LiAg₃Ru₂O₆ (C2/m, #12); DFT (r2SCAN); bulk over shear modulus: 3.35; longitudinal sound speed: 4.89 km/s; transverse sound speed: 2.26 km/s; mean sound speed: 2.55 km/s; Debye temperature: 329 K; minimum lattice thermal conductivity: 0.99 W/(m K)
Sr2NdBiO6 (P21/c); DFT (r2SCAN); bulk over shear modulus: 2.03; longitudinal sound speed: 5.52 km/s; transverse sound speed: 3.01 km/s; mean sound speed: 3.36 km/s; Debye temperature: 400 K; minimum lattice thermal conductivity: 1.0 W/(m K)
DyPdSn (Pnma, #62); DFT (r2SCAN) (remark: metallic, and in good metals electrons carry most of the heat); bulk over shear modulus: 2.49; longitudinal sound speed: 4.00 km/s; transverse sound speed: 2.05 km/s; mean sound speed: 2.29 km/s; Debye temperature: 244 K; minimum lattice thermal conductivity: 0.58 W/(m K)
Sc₃P (Pnma, #62); DFT (r2SCAN) (remark: metallic, and in good metals electrons carry most of the heat); bulk over shear modulus: 1.52; longitudinal sound speed: 6.62 km/s; transverse sound speed: 3.92 km/s; mean sound speed: 4.35 km/s; Debye temperature: 472 K; minimum lattice thermal conductivity: 1.1 W/(m K)
Ba2AuGa3 (Fmmm); DFT (r2SCAN) (remark: metallic, and in good metals electrons carry most of the heat); bulk over shear modulus: 2.20; longitudinal sound speed: 3.28 km/s; transverse sound speed: 1.75 km/s; mean sound speed: 1.95 km/s; Debye temperature: 190 K; minimum lattice thermal conductivity: 0.40 W/(m K)
La6PtP2S3 (C2/m); r2SCAN+rVV10 (remark: metallic, and in good metals electrons carry most of the heat); bulk over shear modulus: 2.11; longitudinal sound speed: 4.57 km/s; transverse sound speed: 2.46 km/s; mean sound speed: 2.75 km/s; Debye temperature: 275 K; minimum lattice thermal conductivity: 0.59 W/(m K)
Ti₃Co₄As₄ (Pm, #6); DFT (r2SCAN) (remark: metallic, and in good metals electrons carry most of the heat); bulk over shear modulus: 2.10; longitudinal sound speed: 5.81 km/s; transverse sound speed: 3.14 km/s; mean sound speed: 3.50 km/s; Debye temperature: 429 K; minimum lattice thermal conductivity: 1.1 W/(m K)
FeRh₄CuGa₂ (P4/mmm, #123); DFT (r2SCAN) (remark: metallic, and in good metals electrons carry most of the heat); bulk over shear modulus: 2.38; longitudinal sound speed: 5.67 km/s; transverse sound speed: 2.94 km/s; mean sound speed: 3.29 km/s; Debye temperature: 415 K; minimum lattice thermal conductivity: 1.2 W/(m K)
ScHf₂Ru₄Al (R-3m, #166); DFT (r2SCAN) (remark: metallic, and in good metals electrons carry most of the heat); bulk over shear modulus: 2.29; longitudinal sound speed: 5.31 km/s; transverse sound speed: 2.79 km/s; mean sound speed: 3.12 km/s; Debye temperature: 370 K; minimum lattice thermal conductivity: 0.96 W/(m K)
Tm₃Au₃Sb₄ (I-43d, #220); DFT (r2SCAN); bulk over shear modulus: 2.09; longitudinal sound speed: 3.64 km/s; transverse sound speed: 1.97 km/s; mean sound speed: 2.20 km/s; Debye temperature: 228 K; minimum lattice thermal conductivity: 0.51 W/(m K)
Ba₂Sr₄Sb₃F₂ (I4/mmm, #139); r2SCAN+rVV10 (remark: metallic, and in good metals electrons carry most of the heat); bulk over shear modulus: 1.72; longitudinal sound speed: 3.79 km/s; transverse sound speed: 2.17 km/s; mean sound speed: 2.41 km/s; Debye temperature: 227 K; minimum lattice thermal conductivity: 0.45 W/(m K)
ZrPt₉Zn₂ (P4/mmm, #123); DFT (r2SCAN) (remark: metallic, and in good metals electrons carry most of the heat); bulk over shear modulus: 2.73; longitudinal sound speed: 4.43 km/s; transverse sound speed: 2.20 km/s; mean sound speed: 2.47 km/s; Debye temperature: 296 K; minimum lattice thermal conductivity: 0.80 W/(m K)
SbAs₃Te₆ (P2₁/m, #11); r2SCAN+rVV10; bulk over shear modulus: 2.84; longitudinal sound speed: 2.48 km/s; transverse sound speed: 1.21 km/s; mean sound speed: 1.36 km/s; Debye temperature: 129 K; minimum lattice thermal conductivity: 0.28 W/(m K)
BaFeNiP₂ (I-4m2, #119); DFT (r2SCAN) (remark: metallic, and in good metals electrons carry most of the heat); bulk over shear modulus: 1.64; longitudinal sound speed: 4.96 km/s; transverse sound speed: 2.88 km/s; mean sound speed: 3.20 km/s; Debye temperature: 359 K; minimum lattice thermal conductivity: 0.85 W/(m K)
BaGaAsF (P4/nmm); DFT (r2SCAN) (remark: metallic, and in good metals electrons carry most of the heat); bulk over shear modulus: 3.06; longitudinal sound speed: 3.48 km/s; transverse sound speed: 1.66 km/s; mean sound speed: 1.87 km/s; Debye temperature: 197 K; minimum lattice thermal conductivity: 0.48 W/(m K)
Ho2CoIn8 (P4/mmm); DFT (r2SCAN) (remark: metallic, and in good metals electrons carry most of the heat); bulk over shear modulus: 1.85; longitudinal sound speed: 3.64 km/s; transverse sound speed: 2.04 km/s; mean sound speed: 2.27 km/s; Debye temperature: 239 K; minimum lattice thermal conductivity: 0.54 W/(m K)